Simulation summary

## Te (Pm-3m)
PBE+D3(BJ) results
density of states within about 0.4 eV of the Fermi level: 0.573 states/eV per atom
energy relative to the P3121 structure: 21.52 meV/atom

## Rb4Au7Sn2 (R-3m), +1.5% uniaxial strain along [0001], other dimensions held
GGA-PBEsol results
density of states within about 0.4 eV of the Fermi level: 0.252 states/eV per atom
energy relative to the unstrained cell: 1.338 meV/atom
uniaxial stress, positive in tension: 0.971 GPa

## VS2 (Pa-3), biaxially strained by +1% in the (001) plane
revPBE results
remark: doubtful
density of states within about 0.4 eV of the Fermi level: 0.931 states/eV per atom
spin polarisation near the Fermi level: 47.74 %

## Li8WO6 (R-3)
LDA results
remark: doubtful
density of states within about 0.4 eV of the Fermi level: 0.438 states/eV per atom

## HfZrTa2Te8 (P2/m)
r2SCAN+rVV10 results
density of states within about 0.4 eV of the Fermi level: 0.435 states/eV per atom

## MnFe2Sn (P4/mmm)
GGA-PBEsol results
density of states within about 0.4 eV of the Fermi level: 1.009 states/eV per atom
spin polarisation near the Fermi level: -4.15 %
largest spin moment on one atom: 2.759 μB

## ZrCo6Ge3Si3 (P-6m2), +0.8% biaxial strain in the (0001) plane
LDA results
remark: doubtful: the average over energy may be far from the value at the Fermi level itself, and can even change the other way
density of states within about 0.4 eV of the Fermi level: 0.706 states/eV per atom

## Hf5NbN6 (C2/m)
GGA-PBE results
density of states within about 0.4 eV of the Fermi level: 0.312 states/eV per atom

## GaB5P3As3 (P3m1), +1% strain applied along the [0001] axis
WC results
density of states within about 0.4 eV of the Fermi level: 0.179 states/eV per atom

## TaMo3S6Se2 (Pm), biaxially strained by +2% in the (001) plane
PBE+D3(BJ) results
remark: doubtful
density of states within about 0.4 eV of the Fermi level: 0.243 states/eV per atom

## KCoNiIn9 (P-6m2), biaxially strained by -1.2% in the (10-10) plane
TPSS results
remark: doubtful: the k-mesh, or the interpolation on it, may be too coarse
density of states within about 0.4 eV of the Fermi level: 0.317 states/eV per atom

## Fe (I4/mmm), uniaxial strain ∥ [100]: +1.6%, transverse dimensions constant
LDA results
density of states within about 0.4 eV of the Fermi level: 1.340 states/eV per atom
largest spin moment on one atom: 1.451 μB
energy relative to the unstrained cell: 5.388 meV/atom
uniaxial stress, positive in tension: 9.421 GPa
experiment: unstrained Fe (γ (fcc), Fm-3m): ordered moment 0.7 μB (for Fe, approximate, metastable γ-Fe at low temperature)

## ZrTi5N6 (C2/m), biaxially strained by -1% in the (001) plane
GGA-PBEsol results
density of states within about 0.4 eV of the Fermi level: 0.415 states/eV per atom

## cubic PdSe2
LDA (VWN) results
density of states within about 0.4 eV of the Fermi level: 0.563 states/eV per atom

## HfZrTi2S8 (Pmm2)
GGA-PBEsol results
remark: doubtful
density of states within about 0.4 eV of the Fermi level: 0.485 states/eV per atom
spin polarisation near the Fermi level: 15.55 %

## Ti4SSeTe6 (P3m1)
rev-vdW-DF2 results
remark: doubtful
density of states within about 0.4 eV of the Fermi level: 0.635 states/eV per atom